DFT results

Crystal & Space group & Case & Theory & Remark & Result \\
\hline
ZnInGaO4 & R3m & Pt on Zn's site & hybrid DFT (HSE06) & - & distance from the Pt atom to its nearest neighbour, O (charge 0) 2.02 Å; displacement of the Pt atom from the lattice site (charge 0) 0.50 Å \\
unsupported 6-cation-layer (010) slab cleaved from ferroelectric o-HfO₂ (Pca21) & - & polar c axis, 2 O adsorbed as peroxide per 26 Å² cell on each surface & r2SCAN+rVV10 & not checked against measurements; the k-mesh can miss a band edge & electron affinity (from the bulk band edge, face with the higher vacuum level) 4.54 eV; electron affinity (from the bulk band edge, face with the lower vacuum level) 3.25 eV \\